First-principles data

| Crystal | Space group | Case | Method | Energy of formation [eV/atom] |
|---|---|---|---|---|
| Al2 Cu2 O5 | P2/c, No. 13 | - | DFT-r2SCAN | -2.03 |
| Sc1 Se3 Y1 | Cmcm, No. 63 | spin-unpolarized | r²SCAN+rVV10 | -2.08 |